Simulation summary

1. HCHO* dissociation to CH2* and O* on the Ru(0001) surface at a Cp precoverage of 1.9 nm⁻², simulation cell of 1.59 nm² in the surface plane: optB88-vdW//rev-vdW-DF2 (remark: the same calculation in rev-vdW-DF2 missed its lab check on clean surfaces' barriers) activation energy from the adsorbed reactant 0.81 eV, reverse E_a relative to isolated adsorbed products 1.80 eV